DFT results

[r2SCAN] HgMg2 (Pnma, #62): optical dielectric constant (real part, 633 nm) = -24, ε″(633 nm) = 25
[r2SCAN] SnPdPr (Pnma, #62): plasma frequency ωp = 3.20 eV, root-mean-square Fermi velocity = 3.74 ×10⁵ m/s, product of resistivity and mean free path = 19.6 ×10⁻¹⁶ Ω m², ħω_p,min = 2.83 eV, largest principal plasma frequency = 3.73 eV, ρλ along the most favorable axis = 13.3 ×10⁻¹⁶ Ω m²
[r2SCAN] Ga2ZnPd2MgLi2 (P-4m2, #115): interband ε2 at 3 eV = 11, interband ε2 at 5 eV = 4.7
[r2SCAN] Pd6ScAs (P4/mmm, #123): ħω_p (intraband, unscreened) = 3.44 eV, smallest eigenvalue of the unscreened plasma frequency tensor = 3.37 eV, percentage of solar radiation absorbed by an opaque slab = 42 %, luminous transmittance of a 10 nm thick film = 15 %, spectral width of the hyperbolic regime = 0.00 eV, average interband contribution to Im(ε) in the 800–2500 nm range = 36
[r2SCAN] OsNiTi2Sb2 (I-42d, #122): average Ti Bader charge = 1.42 e, average Ni Bader charge = -0.89 e, average Os Bader charge = -1.53 e, average Sb Bader charge = -0.21 e
[r2SCAN] CaBe2Ge2-type Ni2NdAs2: C11 = 198 GPa, C12 = 88.5 GPa, C13 = 97.0 GPa, C33 = 205 GPa, C44 = 70.2 GPa, C66 = 47.7 GPa
[r2SCAN] Zn5Rh2Ca5 (C2/m, #12): C46 = 4.9 GPa
[r2SCAN] UAm6O12 (R-3): cell volume per atom = 15.1 Å3/atom